crystal & symmetry & system & theory & remark & result & measured \\
\hline
cubic Laves phase Ni$_2$Sc & - & Cu-for-Ni substitution, 25% Cu & rVV10 & - & DOS within ~0.4 eV of E$_F$ 0.704 states/eV per atom & - \\
MnP-type palladium monogermanide & - & - & DFT (PBEsol) & doubtful: it includes the strain energy of another functional's geometry & ΔE$_f$ -0.50 eV atom⁻¹ & - \\
Sn$_8$CuAu & No. 21 & (010) surface, 18.3 Å film & DFT (PBE) & doubtful & DOS within ~0.2 eV of E$_F$ 0.504 states/eV per atom & - \\
M'-type lutetium tantalate & - & (010) surface, 10.8 Å film & DFT (r2SCAN) & - & CBM depth below vacuum 3.47 eV & - \\
KNaSbNbO$_6$ & No. 216 & neutral Na on the Nb site, 40-atom cell & DFT (PBE) & doubtful: the moment doesn't fit the electron count, so bands are partly filled on this k-mesh & total spin magnetic moment of the cell 2.675 Bohr magnetons; highest spin magnetic moment among all atomic sites 0.238 Bohr magnetons & - \\
NiRh$_2$Fe & No. 187 & (11-20) surface, 7.8 Å film & revPBE & doubtful & calculated E$_{gap}$ 0.00 eV & - \\
Sn$_2$Mn$_3$VTa$_2$ & No. 38 & - & DFT (PBEsol) & - & ΔE$_f$ 0.08 eV atom⁻¹ & - \\
ordered Hf$_{0.25}$Zr$_{0.75}$O$_2$ & No. 25 & - & DFT (PBEsol) & - & cell length a 3.578 Å; b-axis lattice constant 7.154 Å; unit cell dimension c 5.163 Å & - \\
Zr2Sc4VTe2 & Amm2 & - & DFT (r2SCAN) & - & ΔE$_f$ -0.61 eV atom⁻¹ & - \\
molybdenum sulfide selenide & No. 12 & isolated sheet, 1 layer & optB86b-vdW & - & calculated minimum direct band gap 1.667 eV & - \\
SrAlGe & - & (11-20) film, about 11 Å thick (on the ordered crystal's own axes) & DFT (PBEsol) & - & cell length a 4.656 Å; b-axis lattice constant 7.425 Å; mean distance to the closest neighbouring atom 2.761 Å; geometric thickness (center to center of the outermost atoms) 8.985 Å & - \\
PbCdSSe & No. 160 & (11-20) surface, 4.1 Å film & HSE06@PBE & - & calculated minimum direct band gap 2.942 eV & - \\
Ga$_4$In$_2$As$_5$Sb & No. 156 & - & PET-OMat-S (machine-learned potential) & - & compression modulus 50 GPa & - \\
B$_6$N$_3$Sb$_2$P & No. 157 & - & PET-OMAD-S (machine-learned potential) & - & ΔE$_f$ 0.35 eV atom⁻¹ & - \\
ordered Ge$_{0.5}$Si$_{0.5}$O$_2$ & No. 20 & (110) surface, 15.0 Å film & DFT (PBE) & - & CBM depth below vacuum 4.20 eV & - \\
silica & No. 1 & neutral vacancy on the O sublattice (site 7 of 8), 24-atom cell, Si-rich & PBE+D3(BJ) & doubtful: it includes the strain energy of another functional's geometry & defect formation enthalpy ΔH$_f$ 1.34 eV & - \\
bcc indium & - & (110) surface, 5.4 Å film & optB88-vdW & - & γ$_{surf}$ 0.45 J/m^2 & In (I4/mmm): mean surface energy 0.63 J/m² (generally measured just below melting point) \\
SnCd$_2$S$_2$Se & No. 107 & Al-for-Sn substitution, 1 in 5 & DFT (r2SCAN) & doubtful: this method may have relaxed the cell to another structure than the given one & DOS within ~0.4 eV of E$_F$ 0.071 states/eV per atom & - \\
NbMoS2Se2 & P3m1 & neutral F interstitial, under -0.8% of biaxial strain in the (0001) plane, 24-atom cell & PBE+D3(BJ) & - & DOS within ~0.4 eV of E$_F$ 0.211 states/eV per atom & - \\
Zn$_2$Ni$_3$O$_8$ & No. 186 & neutral native Zn interstitial, 26-atom cell & DFT (r2SCAN) & - & largest displacement magnitude among host-lattice atoms 0.250 Å & - \\
Co4GeSi3 & R3 & - & DFT (r2SCAN) & - & cell length a 6.254 Å; unit cell dimension c 7.713 Å & - \\
ordered K$_{0.5}$Rb$_{0.5}$SrCl$_3$ & No. 65 & - & HSE06@PBE & - & calculated E$_{gap}$ 6.11 eV & - \\
ferroelectric lithium tantalate & - & Mg-for-Li substitution, 1 in 8 & DFT (PBEsol) & - & energy of substitution 0.34 eV & - \\
Li2Zn & R3m & - & PBE+D4 & - & ΔE$_f$ -0.02 eV atom⁻¹ & - \\